Al5RhSr (space group #123) by DFT-r2SCAN → V/N 19.3 Å3/atom
Hf3NiSi3 (space group C2/m) by DFT-r2SCAN → N(EF) including spin-orbit coupling 0.37 per eV per atom, cohesive energy including spin-orbit coupling 6.12 eV per atom
TbFe2Ge2 (space group I4/mmm) by DFT-r2SCAN → V/N 16.7 Å3/atom
Ir3Ni (space group #139) by DFT-r2SCAN → Drude plasma frequency 5.52 eV, √⟨v_F²⟩ 4.31 ×10⁵ m/s, λ × ρ0 7.68 ×10⁻¹⁶ Ω m², lowest Drude plasma frequency 4.28 eV, largest intraband plasma frequency 6.04 eV, resistivity scaling figure of merit ρλ for the best axis 6.54 ×10⁻¹⁶ Ω m²
Bi2In3 (space group #15) by r2SCAN+rVV10 → volume-normalised absorption cross-section of a small spherical particle in water over 400–700 nm 10 μm²/μm³, volume-normalised absorption cross-section of a small spherical particle in water over 700–1350 nm 3.0 μm²/μm³
AsFO4Ti (space group #15) by DFT-r2SCAN → VB1–VB2 splitting 0.18 eV
C16H12O3 (space group #4) by r2SCAN+rVV10 → electron band mass 2.80 mₑ
AgAuSe4 (space group P21/m) by r2SCAN+rVV10 → EFG tensor eigenvalue Vzz for Ag -8.47 ×10²¹ V/m², Ag quadrupolar asymmetry parameter ηQ 0.19
Ga3Na3O8V (space group #12) by r2SCAN+U → formation energy relative to the convex hull 56 meV atom⁻¹, crystal density 4.65 g cm⁻³
KO8TeV2 (space group #12) by DFT-r2SCAN → EFG tensor eigenvalue Vzz for K -2.20 ×10²¹ V/m², K quadrupolar asymmetry parameter ηQ 0.31, unsigned quadrupole coupling constant (QCC) of K 3.20 MHz, highest NQR transition frequency for K 1.63 MHz, EFG tensor eigenvalue Vzz for V 2.68 ×10²¹ V/m², V quadrupolar asymmetry parameter ηQ 0.48
Bi2Pd9Te (space group #123) by DFT-r2SCAN → reflectance at 450 nm 60 %, reflectance at 550 nm 64 %, reflectance at 633 nm 64 %, reflectance at 650 nm 64 %
CuHfMoTi (space group #216) by DFT-r2SCAN → formation energy -0.08 eV per atom